DFT results

With DFT-PBEsol, we obtain for neutral antisite Te on the Hg sublattice (site 2 of 2) in Hg3Cd3Se2STe3 [Cm, No. 8] (36-atom cell) a mean radial displacement of the defect's first coordination shell (positive outward) of 0.098 Å and a displacement d_max of the most displaced host atom of 0.307 Å.
With DFT (LDA), we obtain for a neutral In-on-Al antisite (site 2 of 2) in InGaAl2O6 [Cm] (30-atom cell) a mean radial displacement of the defect's first coordination shell (positive outward) of 0.176 Å and a displacement d_max of the most displaced host atom of 0.317 Å.
With PBE+D3(BJ), we obtain for a neutral Se vacancy in VMoS2Se2 [P-6m2, No. 187] (24-atom cell) a mean radial displacement of the defect's first coordination shell (positive outward) of -0.047 Å and a displacement d_max of the most displaced host atom of 0.058 Å.
With DFT-PBEsol, we obtain for a neutral P vacancy (site 5 of 6) in Ga5AlP6 (gallium aluminum phosphide) [P3m1, No. 156] (36-atom cell) a mean radial displacement of the defect's first coordination shell (positive outward) of -0.226 Å and a displacement d_max of the most displaced host atom of 0.299 Å.
With DFT-PBEsol, we obtain for a neutral S vacancy in Mg4S2SeTe [Cmmm, No. 65] (32-atom cell) a mean radial displacement of the defect's first coordination shell (positive outward) of 0.079 Å and a displacement d_max of the most displaced host atom of 0.152 Å.
Calculations on a neutral Ti vacancy (next to 3 C and 3 N) in Hf2Ti2CN3 [R3m] (32-atom cell) with DFT-PBEsol yield a mean radial displacement of the defect's first coordination shell (positive outward) of 0.080 Å and a displacement d_max of the most displaced host atom of 0.105 Å.
Calculations on a neutral Ge-on-Si antisite in Ge3Si [P-4m2] (32-atom cell) with DFT-PBE yield a mean radial displacement of the defect's first coordination shell (positive outward) of 0.045 Å and a displacement d_max of the most displaced host atom of 0.045 Å.
With DFT-PBE, we obtain for a neutral Mg vacancy (site 3 of 3) in Mg3ZnF8 [Pmmm] (36-atom cell) a mean radial displacement of the defect's first coordination shell (positive outward) of 0.173 Å and a displacement d_max of the most displaced host atom of 0.195 Å.
Calculations on a neutral O vacancy in ZnFe2O4 (zinc iron oxide) [I41/amd, No. 141] (28-atom cell) with DFT-PBE yield a mean radial displacement of the defect's first coordination shell (positive outward) of 0.268 Å and a displacement d_max of the most displaced host atom of 0.568 Å.
With DFT-PBE, we obtain for a neutral Ru vacancy in RuWN2 (ruthenium tungsten nitride) [P3m1, No. 156] (36-atom cell) a mean radial displacement of the defect's first coordination shell (positive outward) of 0.207 Å and a displacement d_max of the most displaced host atom of 0.228 Å.
With DFT-PBE, we obtain for a neutral Bi vacancy in BiFe2AlO6 (bismuth iron aluminum oxide) [R3, No. 146] (40-atom cell) a mean radial displacement of the defect's first coordination shell (positive outward) of 0.022 Å and a displacement d_max of the most displaced host atom of 0.346 Å.
With DFT-PBE, we obtain for a neutral Al vacancy (next to 4 P) in Al2PAs [R3m, No. 160] (32-atom cell) (remark: doubtful: the cell, or its vacuum, may be too small for this result) a mean radial displacement of the defect's first coordination shell (positive outward) of 0.309 Å and a displacement d_max of the most displaced host atom of 0.899 Å.